DFT (r2SCAN) run on AlSc3N (Cmmm) finished: plasma frequency = 2.22 eV, rms Fermi velocity = 2.51 ×10⁵ m/s, resistivity times mean free path = 26.2 ×10⁻¹⁶ Ω m², lowest plasma frequency = 1.54 eV, highest plasma frequency = 2.71 eV, resistivity times mean free path along best axis = 17.2 ×10⁻¹⁶ Ω m²
DFT (r2SCAN) run on Pd7MnAs2 (I4/mmm) finished: plasma frequency = 4.54 eV, rms Fermi velocity = 5.91 ×10⁵ m/s, resistivity times mean free path = 16.3 ×10⁻¹⁶ Ω m², lowest plasma frequency = 4.30 eV, highest plasma frequency = 4.99 eV, resistivity times mean free path along best axis = 14.2 ×10⁻¹⁶ Ω m²